formula  symmetry  case  method  remark  result
Li$_2$CdSiSe$_2$STe  Cm, no. 8  ε$_{biax}$ = +2.4% in the (001) plane, all other strains zero  DD-r2SCANH  -  calculated band gap 2.84 eV
CsCl-type cesium hydride  Pm$\bar{3}$m, no. 221  -  DFT-LDA  without LO-TO splitting  highest optical phonon frequency at Γ 417 1/cm